Crystal	Symmetry	Theory	Result
hexagonal BeZn2SeTe2	P63mc, no. 186	HSE06	average volume per atom 24.8 Å³/atom
monoclinic LuTaS4	P2/c, no. 13	HSE03	polycrystalline transverse sound velocity 2.266 km/s; Debye temperature (elastic) 273.0 K